{"compound": "Er3Si5/InAlP2(001) interface", "method": "r2SCAN", "energy per unit interface area [J/m²]": -0.16}
{"compound": "FeNi3/4H-SiC(000-1) interface", "method": "r2SCAN", "energy per unit interface area [J/m²]": 0.93}
{"compound": "TaN/Ge(100) interface", "method": "r2SCAN", "energy per unit interface area [J/m²]": 0.88}
{"compound": "ErZn12/ZnO(10-10) interface", "method": "r2SCAN", "energy per unit interface area [J/m²]": 0.31}
{"compound": "Ni2In/ZnSe(001) interface", "method": "r2SCAN", "energy per unit interface area [J/m²]": 0.73}
{"compound": "TaN/InGaP2(001) interface", "method": "r2SCAN", "energy per unit interface area [J/m²]": 0.95}
{"compound": "NbN/ZnO(000-1) interface", "method": "r2SCAN", "energy per unit interface area [J/m²]": -0.82}
{"compound": "In/β-Ga2O3(100) interface", "method": "r2SCAN", "energy per unit interface area [J/m²]": 0.90}